Task: estimate the r2SCAN ΔSCF on r2SCAN+rVV10 geometries result for a surface Zr atom (bonded to 6 O and H; 1.4 Å below the adsorbate-free surface's top heavy atom) beside intact adsorbed SiHMe3 on bare monoclinic ZrO2(-111) (coverage 0.75 per nm²) (remark: its lab check passed, but had no case like this; at best metastable, as a reacted form is lower; less sure for a transition metal in a compound).
Answer: core-level Zr 3d5/2 binding-energy shift (relative to the substrate's own line) -0.01 eV, initial-state part of the Zr 3d5/2 shift (relative to the substrate's own line) -0.03 eV and final-state (screening) part of the Zr 3d5/2 shift (relative to the substrate's own line) 0.02 eV